First-principles data

Crystal, Symmetry, Case, Functional, Result
Cd4Mn8Se3S9, P-4m2, -, DFT-r2SCAN, calculated density 4.18 g/cc; energy above the convex hull of competing phases 16 meV atom⁻¹; cohesive energy 3.66 eV atom⁻¹
cubic Fe₃Zn intermetallic, "Fm3̄m, no. 225", -, G₀W₀@PBEsol, "PBEsol+G0W0 quasiparticle lifetime of electrons 2 eV above the Fermi level 2.7 fs; electron λ_inel (2 eV, G₀W₀ on PBEsol) 1.0 nm; electron λ_inel (5 eV, G₀W₀ on PBEsol) 1.4 nm; hole lifetime at 2 eV (G0W0 on PBEsol) 2.7 fs; hole inelastic mean free path at 2 eV (G0W0 on top of PBEsol) 0.5 nm; PBEsol-based G₀W₀ electron inelastic mean free path ratio (majority over minority spin) at 2 eV 21.7"
Mn5Sc2S8, I4/mmm, -, time-dependent r2SCAN, energy of the dominant peak in the electron energy-loss spectrum from time-dependent DFT 20.1 eV
TaWN2, Pnma, -, DFT-r2SCAN, average volume per atom 10.5 Å^3/atom
Lu2Sn2O7, Imma, -, G₀W₀@r2SCAN (with r2SCAN's spin-orbit coupling added), calculated E_g^dir (G0W0+SOC) 4.48 eV; calculated G₀W₀+SOC gap difference E_g(direct) − E_g(fundamental) 0.06 eV
Hf4Zr6Rh9AuPb2Bi8, P-4, -, DFT-r2SCAN, formation energy per atom -0.73 eV atom⁻¹
tetragonal beryllium aluminum tin phosphide (BeAl₂SnP₄), "I4̄, no. 82", -, DFT-r2SCAN, average volume per atom 20.3 Å^3/atom
orthorhombic Co₂Fe₂Ti₃Li₂Ge₃, "Imm2, no. 44", -, r2SCAN+rVV10, average volume per atom 11.9 Å^3/atom
domeykite (copper(I) arsenide), -, -, DFT-r2SCAN, net magnetic moment μ 0.00 Bohr magnetons per atom
tetragonal Sr₈Sb₄SeS, "I4̄, no. 82", -, r2SCAN+rVV10, calculated band gap 1.48 eV
tetragonal barium lanthanum oxide (Ba₄LaO₄), "I4/m, no. 87", (001)-oriented surface, DFT-r2SCAN, work function φ 2.58 eV
NaAuS, C2/m, temperature: 300, DFT-HSE06, "BTE-calculated κ_latt in the direction of easiest heat flow at 300 K (DFT-HSE06) 2.01 W/m-K; direction-averaged LTC in the isotopically pure limit at 300 K (phonon BTE at the HSE06 level) 1.30 W/m-K; 4ph share of the total scattering rate of heat-carrying phonons at 300 K (HSE06 phonon BTE) 20.0 %; phonon MFP at 50% of cumulative κ_L at 300 K from the HSE06 Boltzmann transport equation 12.1 nm; a-axis lattice thermal conductivity at 300 K (BTE, HSE06) 0.93 W/m-K; lattice contribution to the thermal conductivity along b at 300 K (Boltzmann transport, HSE06 hybrid functional) 0.98 W/m-K"